First-principles data

Within r2SCAN meta-GGA, a Zn atom (with a share of the trapped electrons; neighbours O at 1.99, 2.00 and 2.02 Å; nearest metal Ga at 2.44 Å; 1.86 Å from the defect) at an O vacancy holding one H (charge -1; as H on metal; the missing O was bonded to 3 In and 1 Ga; nearest metals Ga at 1.5 Å, Zn at 1.9 Å, Ga at 2.2 Å, Zn at 3.2 Å and Ga at 3.3 Å) in non-crystalline InGaZnO4 (remark: not checked against measurements; a learned potential made the glass; metals trap two of the electrons, and in HSE06 such forms are almost never as stable as charge +1; without the cell's charged background, about 0.2 eV higher per unit of positive charge; with the core hole its sign may differ) is found to have a Zn 1s XPS binding energy shift (initial-state approximation) referenced to the mean of all Zn sites in the defect-free film of 0.41 eV and a defect-induced initial-state shift in the Zn 1s binding energy of the same atom of 0.50 eV.